cubic Zr2TcRu (space group Fm-3m, No. 225) was studied in anisotropic Eliashberg theory in PBEsol, where its superconducting temperature by anisotropic Eliashberg theory equals 0.0 K. LaAlGe2 (space group P-3m1) was studied in anisotropic Eliashberg theory in PBEsol, where its superconducting temperature by anisotropic Eliashberg theory equals 3.2 K. Within anisotropic Eliashberg theory in PBEsol, tetragonal TiVN (space group P4/nmm, No. 129) is found to have a superconducting temperature by anisotropic Eliashberg theory of 1.7 K. tetragonal BiSc2O2 (space group I4/mmm, No. 139) was studied in anisotropic Eliashberg theory in PBEsol, where its superconducting temperature by anisotropic Eliashberg theory equals 0.7 K. Y3Pd2 (space group R-3) was studied in anisotropic Eliashberg theory in PBEsol, where its superconducting temperature by anisotropic Eliashberg theory equals 1.9 K. Within anisotropic Eliashberg theory in PBEsol, orthorhombic Sr3Cu2Si3 (space group Amm2, No. 38) is found to have a superconducting temperature by anisotropic Eliashberg theory of 2.0 K. Cu3Au-type Zr3In was studied in anisotropic Eliashberg theory in PBEsol, where its superconducting temperature by anisotropic Eliashberg theory equals 0.2 K. InSnTe2 (space group R-3m) was studied in anisotropic Eliashberg theory in PBEsol, where its superconducting temperature by anisotropic Eliashberg theory equals 3.4 K. ScAl2Ge (space group I4/mmm) was studied in anisotropic Eliashberg theory in PBEsol, where its superconducting temperature by anisotropic Eliashberg theory equals 0.0 K.